Calculations on a 2D form of Sb2S2Te in R-3m (2 layers) with PBEsol+D3 yield a cleavage energy E_cl of 0.56 J/m².

With r2SCAN+rVV10, we obtain for a 2D form of Cu2CrS4 in I-42m (1 layer) a cleavage energy E_cl of 0.35 J/m².